| Crystal | Space group | System | Theory | Result |
|---|---|---|---|---|
| Co2B2O5 | P-1 | (10-1) surface, ending in O over CoB | r2SCAN+U | Δz of surface O (positive away from the slab center) 0.18 Å |
| Mg4Ni | I4/m | (110) surface, ending in Mg over Mg and Ni | r²SCAN | Δz of surface Mg (positive away from the slab center) -0.06 Å |